Calculated properties

Calculations on the perovskite-type cadmium metagermanate(0 0 1) surface (slab thickness = 10.5 Å) with HSE yield an ionization energy of 7.50 eV.